Simulation summary

HSE06 + spin-orbit coupling run on monoclinic AgAuS (P2₁/m) finished: intrinsic Seebeck coefficient along the direction of highest electrical conductivity at 600 K = -269 uV/K, intrinsic Seebeck coefficient along the direction of highest electrical conductivity at 900 K = -214 uV/K, S (undoped, second-best conducting axis, 600 K) = -333 uV/K, S (undoped, second-best conducting axis, 900 K) = -222 uV/K, zero-doping Seebeck coefficient at 600 K in the third most conductive principal direction = 230 uV/K, zero-doping Seebeck coefficient at 900 K in the third most conductive principal direction = 182 uV/K